First-principles data

| compound | space group | system | theory | result | experiment |
|---|---|---|---|---|---|
| LiCuAl intermetallic | P3m1 | - | r2SCAN | modulus of rigidity 62.3 GPa; elastic modulus 150 GPa | - |
| TaRhPt | Pnma | - | r2SCAN | modulus of rigidity 56 GPa; elastic modulus 157 GPa | - |
| SrSnF$_{6}$ (strontium tin fluoride) | P4$_{2}$/m | - | rev-vdW-DF2 | D$_{calc}$ 4.48 g/cc; energy relative to competing phases -57 meV atom⁻¹ | - |
| PtTlPb intermetallic | F$\bar{4}$3m | - | r2SCAN | D$_{calc}$ 13.39 g/cc; energy relative to competing phases 10 meV atom⁻¹; cohesion energy 3.72 eV atom⁻¹; DOS at E$_{F}$ 0.38 per eV per atom | - |
| Ho$_{2}$InGe$_{2}$ (holmium indium germanide) | P4/mbm | (221) facet | r2SCAN | E$_{surf}$ 0.97 J m-2 | - |
| Ag$_{4}$PbMg$_{13}$In$_{2}$Te$_{20}$ | I$\bar{4}$ | - | r2SCAN+rVV10 | V/N 33.5 Å³ per atom | - |
| VW$_{4}$Sb (vanadium tungsten antimonide) | P4/nmm | - | r2SCAN | D$_{calc}$ 14.39 g/cc; energy relative to competing phases 69 meV atom⁻¹; cohesion energy 6.54 eV atom⁻¹; DOS at E$_{F}$ 0.45 per eV per atom | - |
| CaO (calcium oxide) | P6$_{3}$/mmc | (10$\bar{1}$3) facet | r2SCAN | E$_{surf}$ 1.26 J m-2 | CaO (Fm-3m): mean surface energy 1.31 J/m² (298 K, surface enthalpy) |
| Cs3TaTe4 | Pnma | (010) surface | r2SCAN+rVV10 | E$_{surf}$ 0.22 J m-2 | - |
| Li$_{2}$Mg$_{2}$Hf$_{3}$N$_{6}$ (lithium magnesium hafnium nitride) | C2/m | - | HSE06 | calculated E$_{gap}$ 2.79 eV | - |
| LiMnPO$_{4}$ | Pnma | - | r2SCAN+U | calculated minimum direct energy gap 4.47 eV | - |
| Cs2TiGeO5 | R3 | - | r2SCAN | modulus of rigidity 11 GPa; elastic modulus 29 GPa | - |